Calculated properties

According to PET-OMat-S (machine-learned potential), ScAuO2 [P63/mmc] has a mean lattice thermal conductivity at 300 K of 13.03 W/(m K), a lattice thermal conductivity across the c axis at 300 K of 10.81 W/(m K), a lattice thermal conductivity along the c axis at 300 K of 17.48 W/(m K) and a mean lattice thermal conductivity at 300 K with a single isotope of each element of 13.04 W/(m K).